First-principles data

Task: estimate the r2SCAN+D3(BJ) result for Hf2TiS6 in C2/m, monoclinic (under biaxial strain of +1% in the (001) plane).
Answer: hole mass (harmonic mean over directions) 0.713 m_e, energy relative to the unstrained cell 2.149 meV/atom and mean in-plane stress, positive in tension 1.753 GPa

Task: estimate the DFT (PBE) result for W2S3Te in Pmc21 (-3.6% uniaxial strain along [100]).
Answer: hole mass (harmonic mean over directions) 1.123 m_e

Task: estimate the MS2 result for titanium orthosilicate (TiSiO4) in P2/c, monoclinic (remark: doubtful).
Answer: hole mass (harmonic mean over directions) 1.660 m_e

Task: estimate the PBEsol+D3 result for BiSbSe2Te in R3m, rhombohedral (remark: doubtful: the gap is so narrow that the bands may be inverted).
Answer: hole mass (harmonic mean over directions) 0.063 m_e

Task: estimate the DFT (PBEsol) result for HgMg3S3Se in P3m1, trigonal.
Answer: hole mass (harmonic mean over directions) 0.406 m_e, shear modulus (Hill average) 16.01 GPa, Young's modulus (Hill average) 43.82 GPa, elastic constant C11 79.75 GPa and elastic constant C12 48.21 GPa

Task: estimate the DFT (PBE) result for lead(II) bromide (PbBr2) in R-3m, rhombohedral (remark: doubtful).
Answer: hole mass (harmonic mean over directions) 0.963 m_e

Q: What does GFN1-xTB (tight binding) give for PbSi5N8 in I-4, tetragonal?
A: The hole mass (harmonic mean over directions) is 1.681 m_e, the shear modulus (Hill average) is 82.38 GPa, the Young's modulus (Hill average) is 214.2 GPa, the elastic constant C11 is 260.8 GPa and the elastic constant C12 is 145.2 GPa.

Q: What does mBJ give for KLaGeO4 in P4/nmm, tetragonal (remark: doubtful)?
A: The hole mass (harmonic mean over directions) is 3.304 m_e.

Task: estimate the r2SCAN meta-GGA result for strontium selenogallate (SrGa2Se4) in Cccm, orthorhombic (remark: doubtful).
Answer: hole mass (harmonic mean over directions) 0.699 m_e

Q: What does DFT (PBE) give for GeSiN2O in P21 (-1.5% biaxial strain in the (100) plane) (remark: doubtful)?
A: The hole mass (harmonic mean over directions) is 1.905 m_e.

Task: estimate the DFT (PBE) result for HfZr3O8 in P1 (remark: doubtful).
Answer: hole mass (harmonic mean over directions) 2.507 m_e

Q: What does DFT (PBE) give for In2AlGaO6 in R3, rhombohedral?
A: The hole mass (harmonic mean over directions) is 1.745 m_e.

Q: What does DFT (PBEsol) give for MoCrO6 in Amm2, orthorhombic (under biaxial strain of -0.75% in the (001) plane)?
A: The hole mass (harmonic mean over directions) is 1.488 m_e, the energy relative to the unstrained cell is 0.982 meV/atom and the mean in-plane stress, positive in tension is -1.377 GPa.

Q: What does DFT (PBEsol) give for SiWO5 in Pm, monoclinic (under biaxial strain of +1.5% in the (001) plane) (remark: doubtful)?
A: The hole mass (harmonic mean over directions) is 3.522 m_e.

Task: estimate the GFN1-xTB (tight binding) result for bronze-phase titania (remark: doubtful).
Answer: hole mass (harmonic mean over directions) 3.055 m_e
As measured, TiO2 (anatase, I41/amd) has a hole mass of 0.8 m_e.

Q: What does PBE+D3(BJ) give for InGa7Se7S in P3m1, trigonal (+2% uniaxial deformation along [11-20], cell otherwise fixed)?
A: The hole mass (harmonic mean over directions) is 0.200 m_e, the energy relative to the unstrained cell is 2.561 meV/atom and the uniaxial stress, positive in tension is 1.689 GPa.